[HSE06 hybrid DFT] Cs4MnFe3O8 in C2: density = 5.00 g/cm³, energy above competing phases = 44 meV/atom
[r2SCAN+U] Cs2NiMnO4 in P2 (remark: the magnetic order is undecided): magnetic moment = 0.38 μB/atom
[r2SCAN meta-GGA] SiB2CS2 in P3m1: density = 2.65 g/cm³, energy above competing phases = 53 meV/atom, cohesive energy = 5.50 eV/atom
[r2SCAN+U+rVV10] PbTiO2 in Cmcm: magnetic moment = 0.00 μB/atom
[r2SCAN+rVV10] K3Ag3P2 in R-3m: magnetic moment = 0.00 μB/atom
[r2SCAN meta-GGA] ThZr5Ni2 in Cm: formation energy = -0.18 eV/atom
[r2SCAN+U] Mn2O3 in R-3: shear modulus = 72 GPa, Young's modulus = 190 GPa
[HSE06 hybrid DFT] CaZn3Fe8O16 in C2 (remark: the magnetic order is undecided): largest atomic moment = 4.05 μB, magnetisation = 1.14 T, lead of parallel spins over the best other order = -74 meV per magnetic atom